Computed values

## ordered Hf₀.₅Zr₀.₅O₂ in Pc, Rh substitutional on Hf (Rh_Hf), polar orthorhombic phase, Hf and Zr in alternate (001) planes, charge +1, spin 1, about C1 symmetry, nucleus: O with 1 Rh at 1.96 Å and 2 Zr at 2.06 to 2.21 Å, 1.96 Å from the atom with the most spin
r²SCAN on HSE06 geometries results
remark: in a test radical the isotropic part was over 25% off the all-electron value
isotropic ¹⁷O HFCC: -7.99 MHz
anisotropic ¹⁷O hyperfine coupling constant b (A∥ = a + 2b): -5.16 MHz

## β-Ga2O3 in C2/m, Ca on Ga's site next to Li on Ga's site, charge -2, spin 1/2, on the Ga site with 4 O at a mean 1.84 Å and the Ga site with 6 O at a mean 2.00 Å, about C1 symmetry, nucleus: O with 1 Ga at 1.93 Å, 1 Li at 1.95 Å and 1 Ca at 2.28 Å, with the most spin
DD-PBE0 on HSE06 geometries results
isotropic ¹⁷O HFCC: -42.4 MHz
anisotropic ¹⁷O hyperfine coupling constant b (A∥ = a + 2b): -132 MHz
nuclear quadrupole coupling constant of ¹⁷O: -15.8 MHz
integrated spin magnetization in the atom's Voronoi volume: 0.907 electrons

## baddeleyite (zirconia), Ca-Ti pair (Ca_Zr–Ti_Zr), charge -1, spin 1/2, about C1 symmetry, nucleus: O with 3 Zr at 2.16 to 2.20 Å and 1 O at 2.17 Å, with the most spin
DD-PBE0 on HSE06 geometries results
remark: this charge is never the stable one
isotropic ¹⁷O HFCC: -63.6 MHz
anisotropic ¹⁷O hyperfine coupling constant b (A∥ = a + 2b): -92.1 MHz
nuclear quadrupole coupling constant of ¹⁷O: -8.83 MHz
integrated spin magnetization in the atom's Voronoi volume: 0.574 electrons

## α-Al2O3 in R-3c, Y on Al's site next to interstitial O, charge -1, spin 1/2, about C1 symmetry, nucleus: O with 2 Al at 1.85 Å, 1 O at 1.86 Å and 1 Y at 2.18 Å, part of the defect, 1.86 Å from the atom with the most spin
hybrid DFT (HSE06) results
remark: this charge is never the stable one
isotropic ¹⁷O HFCC: -105 MHz
anisotropic ¹⁷O hyperfine coupling constant b (A∥ = a + 2b): -75.6 MHz
nuclear quadrupole coupling constant of ¹⁷O: -5.60 MHz
EFG asymmetry parameter η: 0.64
integrated spin magnetization in the atom's Voronoi volume: 0.429 electrons
atomic s spin population ρ_s (PAW sphere): 0.015 electrons

## monoclinic hafnium oxide, In-Lu pair (In_Hf–Lu_Hf), charge -1, spin 1/2, about C1 symmetry, nucleus: O with 2 Hf at 2.01 to 2.13 Å and 1 In at 2.11 Å, 2.85 Å from the atom with the most spin
PBEsol on HSE06 geometries results
remark: this charge is never the stable one
isotropic ¹⁷O HFCC: -4.83 MHz
anisotropic ¹⁷O hyperfine coupling constant b (A∥ = a + 2b): -9.27 MHz
nuclear quadrupole coupling constant of ¹⁷O: -1.93 MHz
integrated spin magnetization in the atom's Voronoi volume: 0.059 electrons

## hafnium silicate in I4₁/amd, N-Si pair (N_O–Si_Hf), charge -2, spin 1/2, about C1 symmetry, nucleus: O with 1 Si at 1.60 Å and 1 Hf at 2.11 Å, 2.5 Å from the atom with the most spin
r²SCAN on HSE06 geometries results
remark: in a test radical the isotropic part was over 25% off the all-electron value
isotropic ¹⁷O HFCC: -75.8 MHz
anisotropic ¹⁷O hyperfine coupling constant b (A∥ = a + 2b): -5.55 MHz

## hexagonal lanthanum oxide in P3̄m1, Y-Y pair (Y_La–Y_La), charge +1, spin 1/2, about Cs symmetry, nucleus: O with 1 O at 2.36 Å, 2 Y at 2.56 Å and 4 La at 2.64 to 3.08 Å, with the most spin
PBEsol on HSE06 geometries results
isotropic ¹⁷O HFCC: -35.9 MHz
anisotropic ¹⁷O hyperfine coupling constant b (A∥ = a + 2b): -73.1 MHz
nuclear quadrupole coupling constant of ¹⁷O: -8.21 MHz
integrated spin magnetization in the atom's Voronoi volume: 0.509 electrons